amorphous Ga-Zn oxide (Ga:Zn = 5:1), O atom (bonded to 3 Ga; 2.83 Å from the defect) (the lower in coupling of 2 such) at an O vacancy holding one H (charge -1; as H on metal; the missing O was bonded to 2 Ga and 1 Zn; nearest metals Ga at 1.6 Å, Ga at 1.6 Å, Zn at 2.3 Å, Ga at 2.9 Å and Ga at 3.1 Å)
functional: LAK on r2SCAN geometries
remark: such values missed their lab check; a learned potential made the glass; metals trap two of the electrons
¹⁷O quadrupolar coupling constant C_Q: 5.41 MHz

amorphous In-Ga-O with In:Ga = 2:1, O atom (bonded to 1 In and 2 Ga; 3.67 Å from the defect) at interstitial H (charge +1; as a hydroxyl; nearest metals Ga at 2.5 Å, In at 2.7 Å, In at 2.8 Å, Ga at 3.1 Å and In at 3.1 Å)
functional: HSE06 on r2SCAN geometries
remark: such values missed their lab check; a learned potential made the glass; includes a lasting rearrangement of the glass
¹⁷O quadrupolar coupling constant C_Q: -4.81 MHz

amorphous Ga-Zn-O with Ga:Zn = 1:5, O atom (bonded to 1 Ga and 3 Zn; 2.80 Å from the defect) at an O vacancy with one H 2.4 Å away (charge -1; as H on metal; the missing O was bonded to 4 Zn; the metals nearest to the vacant site are Zn at 1.6 Å, Zn at 1.6 Å, Zn at 1.8 Å, Zn at 2.3 Å and Zn at 3.2 Å)
functional: LAK on r2SCAN geometries
remark: such values missed their lab check; a learned potential made the glass; the structure isn't a minimum in HSE06; it may ionize in a larger cell; metals trap two of the electrons, and in HSE06 such forms are almost never as stable as charge +1; the sign means little, as η is near 1
¹⁷O quadrupolar coupling constant C_Q: -2.53 MHz

amorphous 2:1:2 indium-gallium-zinc oxide, O atom (bonded to 1 In and 2 Ga; 3.70 Å from the defect) at interstitial H (charge +1; as a hydroxyl; nearest metals Ga at 2.5 Å, Ga at 2.5 Å, Zn at 2.6 Å, In at 2.7 Å and In at 2.7 Å)
functional: HSE06 on r2SCAN geometries
remark: such values missed their lab check; a learned potential made the glass; includes a lasting rearrangement of the glass
¹⁷O quadrupolar coupling constant C_Q: 5.63 MHz

amorphous 3:1:1 indium-gallium-zinc oxide, O atom (bonded to 2 In and 2 Ga; 2.91 Å from the defect) at interstitial H (charge +1; as a hydroxyl; nearest metals Ga at 2.4 Å, Zn at 2.4 Å, Zn at 2.7 Å, In at 3.0 Å and In at 3.2 Å)
functional: HSE06 on r2SCAN geometries
remark: such values missed their lab check; a learned potential made the glass
¹⁷O quadrupolar coupling constant C_Q: 2.90 MHz

Ga<sub>2</sub>O<sub>3</sub> in the amorphous phase, O atom (bonded to 3 Ga; 1.86 Å from the defect) at interstitial H (charge -1; as a hydroxyl; nearest metals Ga at 2.5 Å, Ga at 2.5 Å, Ga at 2.7 Å, Ga at 2.9 Å and Ga at 3.1 Å)
functional: LAK on r2SCAN geometries
remark: such values missed their lab check; a learned potential made the glass; metals trap two of the electrons; the sign means little, as η is near 1
¹⁷O quadrupolar coupling constant C_Q: 2.16 MHz

amorphous 1:1:2 indium-gallium-zinc oxide, O atom (bonded to 2 In and 2 Zn at 2.01 to 2.28 Å), defect-free, melt-quenched sample 8
functional: r2SCAN with semicore states
remark: such values missed their lab check; a learned potential made the glass
¹⁷O quadrupolar coupling constant C_Q: -4.41 MHz

amorphous 1:4:1 indium-gallium-zinc oxide, O atom (bonded to 1 In and 2 Ga; 2.72 Å from the defect) at an O vacancy holding one H (charge -1; as H on metal; the missing O was bonded to 1 In, 1 Ga and 1 Zn; nearest metals Zn at 2.2 Å, Ga at 2.2 Å, In at 2.5 Å, Ga at 2.8 Å and Zn at 3.1 Å)
functional: HSE06 on r2SCAN geometries
remark: such values missed their lab check; a learned potential made the glass; it may ionize in a larger cell; metals trap two of the electrons, and in HSE06 such forms are almost never as stable as charge +1
¹⁷O quadrupolar coupling constant C_Q: 4.96 MHz

amorphous In-Ga-Zn oxide (In:Ga:Zn = 2:1:3), O atom (bonded to 2 In and 2 Zn; 2.61 Å from the defect) at an O vacancy holding two H (charge 0; as two H on metals; the missing O was bonded to 3 In and 1 Zn; nearest metals In at 2.0 Å, In at 2.1 Å, Zn at 2.5 Å, In at 2.6 Å and Zn at 3.2 Å)
functional: HSE06 on r2SCAN geometries
remark: such values missed their lab check; a learned potential made the glass; the sign means little, as η is near 1
¹⁷O quadrupolar coupling constant C_Q: 3.17 MHz

amorphous In-Zn oxide (In:Zn = 2:1), O atom (bonded to 2 In and 2 Zn; 3.70 Å from the defect) at an O vacancy (charge +2; the missing O was bonded to 3 In; nearest metals In at 1.9 Å, In at 2.2 Å, In at 2.5 Å, In at 3.0 Å and In at 3.2 Å)
functional: HSE06 on r2SCAN geometries
remark: such values missed their lab check; a learned potential made the glass
¹⁷O quadrupolar coupling constant C_Q: -3.03 MHz

amorphous Ga-Zn-O with Ga:Zn = 1:2, O atom (bonded to 1 Ga and 3 Zn at 1.81 to 2.21 Å), defect-free, melt-quenched sample 4
functional: LAK on r2SCAN geometries
remark: such values missed their lab check; a learned potential made the glass
¹⁷O quadrupolar coupling constant C_Q: -3.24 MHz

amorphous In-Ga-Zn oxide (In:Ga:Zn = 4:1:1), O atom (bonded to 2 In and 1 Ga; to 3 In and 1 Ga without the defect; 3.41 Å from the defect) at an O vacancy (charge +2; the missing O was bonded to 3 In and 2 Zn; nearest metals In at 2.3 Å, Zn at 2.5 Å, In at 2.5 Å, Zn at 2.5 Å and In at 2.6 Å)
functional: LAK on r2SCAN geometries
remark: such values missed their lab check; a learned potential made the glass; includes a lasting rearrangement of the glass
¹⁷O quadrupolar coupling constant C_Q: -3.07 MHz

amorphous In-Ga-O with In:Ga = 1:2, O atom (bonded to 1 In and 2 Ga; 3.55 Å from the defect) at interstitial H (charge -1; as H on metal; nearest metals Ga at 1.5 Å, In at 2.7 Å, Ga at 2.8 Å, Ga at 3.5 Å and Ga at 3.6 Å)
functional: LAK on r2SCAN geometries
remark: such values missed their lab check; a learned potential made the glass; usually not the lowest form at this charge; includes a lasting rearrangement of the glass
¹⁷O quadrupolar coupling constant C_Q: 4.77 MHz

amorphous In-Ga-O with In:Ga = 3:1, O atom (bonded to 3 In and 1 Ga at 1.87 to 2.36 Å), defect-free, melt-quenched sample 8
functional: LAK on r2SCAN geometries
remark: such values missed their lab check; a learned potential made the glass; the sign means little, as η is near 1
¹⁷O quadrupolar coupling constant C_Q: -1.75 MHz

amorphous In-Zn-O with In:Zn = 1:5, O atom (neighbours Zn at 1.91 Å (which has 4 O), Zn at 1.92 Å (4 O), Zn at 1.95 Å (4 O), Zn at 2.49 Å (5 O); 2.72 Å from the defect) at interstitial H (charge -1; as H on metal; nearest metals Zn at 1.6 Å, Zn at 1.9 Å, Zn at 2.1 Å, Zn at 3.0 Å and Zn at 3.1 Å)
functional: HSE06 on r2SCAN geometries
remark: such values missed their lab check; a learned potential made the glass; usually not the lowest form at this charge
¹⁷O quadrupolar coupling constant C_Q: -3.93 MHz
asymmetry parameter η of the electric field gradient tensor: 0.67

amorphous In-Ga-Zn oxide (In:Ga:Zn = 1:3:2), O atom (neighbours Ga at 1.93 Å (which has 3 O), Ga at 1.97 Å (4 O), Zn at 2.10 Å (5 O), In at 2.27 Å (5 O); 2.87 Å from the defect) at an O vacancy (charge 0; the missing O was bonded to 2 Ga and 1 Zn; nearest metals Ga at 1.5 Å, Ga at 1.5 Å, Zn at 2.0 Å, Ga at 2.9 Å and Zn at 3.5 Å)
functional: LAK on r2SCAN geometries
remark: such values missed their lab check; a learned potential made the glass
¹⁷O quadrupolar coupling constant C_Q: 2.37 MHz
asymmetry parameter η of the electric field gradient tensor: 0.14

amorphous 2:1:1 indium-gallium-zinc oxide, O atom (bonded to 2 In and 1 Ga; 3.54 Å from the defect) at an O vacancy (charge 0; the missing O was bonded to 2 In, 1 Ga and 1 Zn; nearest metals Ga at 2.2 Å, Zn at 2.2 Å, In at 2.3 Å, In at 2.6 Å and In at 3.0 Å)
functional: r2SCAN
remark: such values missed their lab check; a learned potential made the glass; includes a lasting rearrangement of the glass
¹⁷O quadrupolar coupling constant C_Q: 3.32 MHz
asymmetry parameter η of the electric field gradient tensor: 0.23

amorphous In-Zn-O with In:Zn = 1:1, O atom (bonded to 2 In and 2 Zn; 2.60 Å from the defect) at interstitial H (charge -1; as H on metal; nearest metals In at 1.8 Å, In at 1.9 Å, Zn at 2.9 Å, Zn at 3.0 Å and Zn at 3.2 Å)
functional: LAK on r2SCAN geometries
remark: such values missed their lab check; a learned potential made the glass; usually not the lowest form at this charge
¹⁷O quadrupolar coupling constant C_Q: 1.39 MHz

amorphous 3:2:1 indium-gallium-zinc oxide, O atom (bonded to 2 In, 1 Ga and 1 Zn; 3.15 Å from the defect) at an O vacancy holding one H (charge -1; as H on metal; the missing O was bonded to 1 In, 2 Ga and 1 Zn; nearest metals Ga at 1.8 Å, In at 1.9 Å, Ga at 2.3 Å, Zn at 2.3 Å and Ga at 3.5 Å)
functional: r2SCAN
remark: such values missed their lab check; a learned potential made the glass; metals trap two of the electrons, and in HSE06 such forms are almost never as stable as charge +1
¹⁷O quadrupolar coupling constant C_Q: 2.54 MHz
asymmetry parameter η of the electric field gradient tensor: 0.51

amorphous In-Zn-O with In:Zn = 1:2, O atom (bonded to 3 In and 1 Zn; 3.23 Å from the defect) at interstitial H (charge +1; as a hydroxyl; nearest metals Zn at 2.2 Å, Zn at 2.5 Å, In at 2.6 Å, In at 2.6 Å and In at 2.8 Å)
functional: HSE06 on r2SCAN geometries
remark: such values missed their lab check; a learned potential made the glass
¹⁷O quadrupolar coupling constant C_Q: -2.09 MHz

amorphous 1:2:1 indium-gallium-zinc oxide, O atom (bonded to 3 In and 1 Ga; 3.75 Å from the defect) at an O vacancy (charge +2; the missing O was bonded to 1 In, 2 Ga and 1 Zn; nearest metals In at 2.2 Å, Ga at 2.3 Å, Ga at 2.3 Å, Zn at 2.4 Å and Ga at 3.2 Å)
functional: LAK on r2SCAN geometries
remark: such values missed their lab check; a learned potential made the glass; includes a lasting rearrangement of the glass; the sign means little, as η is near 1
¹⁷O quadrupolar coupling constant C_Q: -2.74 MHz

amorphous 1:3:6 indium-gallium-zinc oxide, O atom (bonded to 3 Ga; 3.17 Å from the defect) at an O vacancy holding one H (charge -1; as H on metal; the missing O was bonded to 1 Ga and 3 Zn; nearest metals Zn at 1.7 Å, Ga at 1.8 Å, Zn at 2.1 Å, Zn at 2.1 Å and Ga at 3.4 Å)
functional: LAK on r2SCAN geometries
remark: such values missed their lab check; a learned potential made the glass; it may ionize in a larger cell; metals trap two of the electrons, and in HSE06 such forms are almost never as stable as charge +1
¹⁷O quadrupolar coupling constant C_Q: 4.46 MHz

amorphous Ga-Zn-O with Ga:Zn = 1:1, O atom (bonded to 1 Ga and 2 Zn; 2.62 Å from the defect) at an O vacancy holding one H (charge -1; as H on metal; the missing O was bonded to 2 Ga and 1 Zn; nearest metals Ga at 1.2 Å, Ga at 1.7 Å, Zn at 2.7 Å, Ga at 3.5 Å and Zn at 3.6 Å)
functional: HSE06 on r2SCAN geometries
remark: such values missed their lab check; a learned potential made the glass; metals trap two of the electrons; the sign means little, as η is near 1
¹⁷O quadrupolar coupling constant C_Q: 5.11 MHz

amorphous In-Zn-O with In:Zn = 5:1, O atom (bonded to 2 In and 1 Zn; 2.70 Å from the defect) at interstitial H (charge +1; as a hydroxyl; nearest metals Zn at 2.4 Å, In at 2.6 Å, In at 2.7 Å, In at 3.0 Å and In at 3.1 Å)
functional: r2SCAN
remark: such values missed their lab check; a learned potential made the glass
¹⁷O quadrupolar coupling constant C_Q: 4.62 MHz
asymmetry parameter η of the electric field gradient tensor: 0.26